Calculated properties

1. yttrium boride Y4B3 [I4/mmm]: r2SCAN meta-GGA formation energy -0.3 eV/atom
2. palladium titanium oxide PdTiO2 [I-4]: r2SCAN+U formation energy -2.1 eV/atom
3. ScRe2Os2B3C2 [P63/mmc]: r2SCAN meta-GGA formation energy -0.3 eV/atom
4. niobium nickel phosphide Nb2Ni3P4 [Pnma]: r2SCAN+rVV10 formation energy -0.8 eV/atom
5. technetium mononitride [Pm-3m]: r2SCAN meta-GGA formation energy -0.1 eV/atom
6. yttrium silver telluride YAgTe2 [R-3m], spin-unpolarized: r2SCAN+rVV10 formation energy -1.0 eV/atom
7. aluminum niobium iridium telluride AlNbIrTe5 [P21/m]: r2SCAN+rVV10 formation energy -0.4 eV/atom
8. intermetallic Ta4Mn5CoAl2 [P-4m2]: r2SCAN meta-GGA formation energy -0.2 eV/atom
9. LiFe3Co3P4 [P-6m2]: r2SCAN meta-GGA formation energy -0.5 eV/atom
10. TiMo4Ga2 [Pmm2]: r2SCAN meta-GGA formation energy -0.3 eV/atom
11. Li10Ni4GeO11 [P-1]: r2SCAN+U formation energy -1.8 eV/atom
12. Y2NiSiO6 [P-1]: r2SCAN+U formation energy -3.2 eV/atom
13. ferric vanadate [Pc]: r2SCAN+U formation energy -2.0 eV/atom [observed: FeVO4 (P-1): formation enthalpy -277.72 kcal/mol (298 K)]
14. tungsten nickel phosphide WNi3P4 [P21/m]: r2SCAN+rVV10 formation energy -0.4 eV/atom
15. ScFe2GeC [Cmcm]: r2SCAN meta-GGA formation energy -0.3 eV/atom
16. Sc2SiTe5 [P4/mmm]: r2SCAN+rVV10 formation energy -0.6 eV/atom